Computed values

rev-vdW-DF2 gives Al(CH3)3(ads) on Al3Ta(110) (Al-term., 8.6 CH3O/nm² preadsorbed) (slab cell with a surface area of 1.4 nm²) (remark: this method missed its lab check on clean surfaces; an adsorbed state may be short-lived; the layer has a lower arrangement that the search missed) an E_ads (negative if bound) of -0.46 eV.